Computed values

Q: What does r²SCAN give for Ca2Ir4CdSi3 (P-4m2)?
A: The elastic constant C33 is 229.5 GPa, the elastic constant C44 is 36.20 GPa, the Poisson's ratio from the Hill-averaged bulk and shear moduli is 0.357, the polycrystalline longitudinal sound velocity is 4.727 km/s, the vt (polycrystal) is 2.226 km/s and the Debye temperature from elastic constants is 286.8 K.

Task: estimate the DFT-LDA result for NiAgIn2 (P21/m) (on the lattice of NiAgSn2).
Answer: average DOS within approximately ±0.2 eV of the Fermi level 0.524 states/eV per atom

Q: What does GGA-PBEsol give for Zr7TaSi8 (Cm)?
A: The average DOS within approximately ±0.4 eV of the Fermi level is 0.341 states/eV per atom.

Task: estimate the HSE result for Ta6W5Mo (Immm).
Answer: average DOS within approximately ±0.4 eV of the Fermi level 0.653 states/eV per atom